First-principles data

compound; space group; system; method; remark; result
(100)-oriented tetragonal double perovskite Sr₂GaSbO₆ surface; -; 11.0 Å film; WC; doubtful: it includes the strain energy of another functional's geometry; surface energy γ 1.29 J m⁻²
Zr3Ti2VC6; C2/m; (010) surface, 14.3 Å film; PBE; -; density of states N(E) averaged over approximately E_F ± 0.2 eV 0.313 states/eV per atom